DFT results

Si2N2O (disilicon dinitride oxide), nitrogen recoil atom, sinoite structure, axes c < b < a, bonded to 3 Si, 200-atom cell at 0 K, kicked along [-0.36 -1 0.1], 69° from pointing at a bonded neighbour, on a line that passes 0.2 Å from the O atom 4.1 Å ahead, one trajectory after a recoil of 17.2 eV by r2SCAN molecular dynamics -> excess potential energy over the defect-free crystal at t = 294.16 fs 12.16 eV
BN (boron nitride), nitrogen recoil atom, hexagonal BN structure, bonded to 3 B, 192-atom cell at 0 K, at r2SCAN+rVV10's lattice, kicked along [0 -1 1 0.32], 63° from pointing at a bonded neighbour, on a line that passes 1.2 Å from the B atom 2.6 Å ahead, one trajectory after a recoil of 24.8 eV by r2SCAN molecular dynamics -> excess potential energy over the defect-free crystal at t = 2.43 fs 3.17 eV, excess potential energy over the defect-free crystal at t = 3.67 fs 5.58 eV, excess potential energy over the defect-free crystal at t = 5.63 fs 9.01 eV, excess potential energy over the defect-free crystal at t = 7.78 fs 12.06 eV, excess potential energy over the defect-free crystal at t = 12.04 fs 14.73 eV, excess potential energy over the defect-free crystal at t = 17.4 fs 15.62 eV
InGaAs2, recoiling In atom, CuAu-ordered zinc blende structure, bonded to 4 As, 144-atom cell at 0 K, kicked along [1 0.68 -0.52], 62° from pointing at a bonded neighbour, on a line that passes 1.3 Å from the As atom 4.7 Å ahead, one trajectory after a recoil of 10.9 eV by PBEsol on r2SCAN geometries (remark: not checked against measurements) -> trajectory maximum of E_pot − E_pot(perfect crystal) 7.39 eV
GaN (gallium nitride) (space group P6_3mc), gallium recoil atom, wurtzite structure, bonded to 4 N, 192-atom cell at 0 K, kicked about 3° off [0001], 3° from pointing at a bonded neighbour, on a line that passes 0.1 Å from the N atom 1.9 Å ahead, one trajectory after a recoil of 42.8 eV by RPBE on r2SCAN geometries (remark: not checked against measurements) -> trajectory maximum of E_pot − E_pot(perfect crystal) 31.60 eV
AlF3 (aluminium fluoride), aluminum recoil atom, α-AlF3 structure, bonded to 6 F, 176-atom cell at 0 K, kicked along [-0.73 1 -0.27 0.68], 43° from pointing at a bonded neighbour, on a line that passes 0.8 Å from the F atom 3.6 Å ahead, one trajectory after a recoil of 29.7 eV by r2SCAN (remark: not checked against measurements) -> trajectory maximum of E_pot − E_pot(perfect crystal) 21.29 eV